Calculated properties

According to PBEsol, glaserite-type V$_{2}$ErK$_{3}$O$_{8}$ (P$\bar{3}$m1) has a total magnetic moment per atom of 0.21 μB/atom.

At the AM05 level, NiPd$_{3}$Mn$_{2}$ (C2/m) (-2.4% strain applied along the [010] axis) shows a total magnetic moment per atom of 1.53 μB/atom.

According to optB88-vdW+U, SrFeCr2O8 (P-3m1) has a total magnetic moment per atom of 0.33 μB/atom.

At the HSE12s level, PdCo2PtGe2 (Amm2) shows a total magnetic moment per atom of 0.00 μB/atom.

According to r2SCAN, CoNi3Pd4 (R3m) has a total magnetic moment per atom of 0.72 μB/atom.

At the PBEsol level, Zn$_{6}$IrEuBa (P3m1) shows a total magnetic moment per atom of 0.77 μB/atom.

According to r2SCAN, vanadium dioxide (VO$_{2}$) (Pa$\bar{3}$) (fixed SnO$_{2}$ cell) has a total magnetic moment per atom of 0.33 μB/atom.

According to PBEsol, FeSnH (Pmma) has a total magnetic moment per atom of 0.33 μB/atom.

According to HISS, InFe$_{2}$Si (P4/mmm) (antiferromagnetic order between adjacent (110) planes) has a total magnetic moment per atom of 0.00 μB/atom.

At the TM level, ULi$_{3}$O$_{4}$ (I4/mmm) shows a total magnetic moment per atom of 0.12 μB/atom.

According to PBEsol+SOC, Fe4PtNi (Cmmm) has a total magnetic moment per atom of 1.84 μB/atom.

According to BLYP, namansilite (MnNaSi$_{2}$O$_{6}$) (antiferromagnetic order between adjacent (001) planes) has a total magnetic moment per atom of 0.00 μB/atom.

According to HSE06, Co$_{7}$Hf (P$\bar{6}$m2) (remark: doubtful: it relaxed to a cell whose proportions differ from the given one's by over 8%) has a total magnetic moment per atom of 1.47 μB/atom. In the lab, Co7Hf (hexagonal) shows a saturation moment per atom of 0.997 μB.

At the MGGAC level, Sr2VS4 (I4/mmm) shows a total magnetic moment per atom of 0.14 μB/atom.

According to PBEsol, Ni$_{6}$CoFe$_{5}$ (Cmmm) has a total magnetic moment per atom of 1.54 μB/atom.

At the PBEsol level, Zr2TaMn3 (P4/mmm) (remark: doubtful) shows a total magnetic moment per atom of 0.13 μB/atom.